Ca$_{2}$TeO$_{5}$ [C2/c, no. 15], neutral V$_{\mathrm{Te}}$, 32-site supercell / HSE06 / calculated widest gap near the Fermi level 2.835 eV / calculated gap between filled and empty levels 2.835 eV / net spin moment of the cell 2 μB / largest spin moment on one atom 0.561 μB
Sc$_{2}$BiTe [R3m, no. 160], neutral V$_{\mathrm{Te}}$, 28-site supercell / r2SCAN / density of states within about 0.4 eV of the Fermi level 0.681 states/eV per atom
Ni$_{2}$Ge [P6$_{3}$/mmc, no. 194], Be$_{\mathrm{Ni}}$ (14-fold site), 1-in-24 replacement / r2SCAN / lattice constant a 3.982 Å / lattice constant c 5.013 Å / mean distance from the doped site to its 14 nearest neighbours 2.572 Å / change in volume per atom -0.295 %
Mo$_{2}$Ga$_{2}$C [P6$_{3}$/mmc, no. 194], molybdenum-site vanadium, 25% V substitution / r²SCAN+D3(BJ) / density of states within about 0.4 eV of the Fermi level 0.441 states/eV per atom
ThNiSi [I4$_{1}$md, no. 109] / r2SCAN / calculated band gap 0.00 eV
HfS2Br2 [C2/m] / r²SCAN+D3(BJ) (remark: doubtful) / mean electron mass 1.40 electron masses
Mg$_{2}$Pd$_{3}$Cu$_{3}$ [Pmmm, no. 47] / r2SCAN / density of states within about 0.4 eV of the Fermi level 0.237 states/eV per atom
Ca2Ir2Ga [Immm] / PET-OMat-S (machine-learned potential) / volume 20.8 Å³ per atom
Pd, Ti$_{\mathrm{Pd}}$, 1-in-27 replacement / r²SCAN+SOC / density of states within about 0.4 eV of the Fermi level 1.397 states/eV per atom
La$_{2}$Zr$_{3}$Zn$_{2}$, (11$\bar{2}$0)-oriented film, thickness ≈ 8 Å, indices referred to the ordered cell / BEEF-vdW / density of states within about 0.2 eV of the Fermi level 1.188 states/eV per atom
CaYS2 [R-3m], Mg substituting for Ca, 1 in 7 / r2SCAN / density of states within about 0.4 eV of the Fermi level 0.335 states/eV per atom
Zr$_{2}$PdNiCu$_{2}$Ga$_{2}$ [P$\bar{4}$m2, no. 115], neutral V$_{\mathrm{Cu}}$ (14-fold site), 32 atoms per supercell, pure elements as reference / GAM (remark: doubtful: it includes the strain energy of another functional's geometry) / defect formation energy 1.47 eV
CdHg$_{2}$S$_{3}$ [C2, no. 5] / r²SCAN+D3(BJ) / lattice constant a 6.937 Å / lattice constant b 4.218 Å / lattice constant c 9.636 Å
BaV$_{2}$F$_{6}$ [P$\bar{3}$1m, no. 162], (11$\bar{2}$0) slab, 5.5 Å slab / r2SCAN (remark: not the ground state) / net moment 0.67 μB per atom
W$_{3}$MoSe$_{2}$Te$_{6}$ [P3m1, no. 156], neutral He$_{\mathrm{i}}$, 36 atoms per supercell, pure elements as reference / rev-vdW-DF2 / defect formation energy 0.75 eV
Mg3VRh4 [R-3m], (10-10) surface, 3.7 Å film / PBEsol / density of states within about 0.2 eV of the Fermi level 0.662 states/eV per atom
rutile SnO$_{2}$ [P4$_{2}$/mnm, no. 136], Te$_{\mathrm{Sn}}$, 1-in-8 replacement / LDA / substitution energy 2.83 eV
CoNiCu2 [R3m] / HSE06 / net moment 0.67 μB per atom
NiAgCu$_{2}$ [I4/mmm, no. 139] / EAM (force field) (remark: without LO-TO splitting) / top optical phonon 237 cm⁻¹
PbCN$_{2}$ [Pnma, no. 62], isolated sheet, layer count 1 / HSE06 / electron affinity 1.92 eV
In$_{7}$Al$_{28}$As$_{12}$S$_{2}$Sb$_{21}$ [P1, no. 1], two dopants in close proximity / PET-OMat-S (machine-learned potential) / interaction energy of the pair (negative for attraction) 0.128 eV
Ga$_{5}$NAs$_{4}$ [Imm2, no. 44], neutral V$_{\mathrm{As}}$ (site 2 of 2), 30 atoms per supercell, pure elements as reference / HSE06 (remark: doubtful: it includes the strain energy of another functional's geometry) / defect formation energy 3.08 eV
D019 Co3Pt [P63/mmc] / HSE06 (remark: doubtful: the run may have ended in a false, metastable or unconverged electronic or spin state) / density of states within about 0.4 eV of the Fermi level 0.418 states/eV per atom / spin polarisation near the Fermi level -57.18 % / largest spin moment on one atom 2.180 μB
B2 ScCo / TASK / net moment 0.10 μB per atom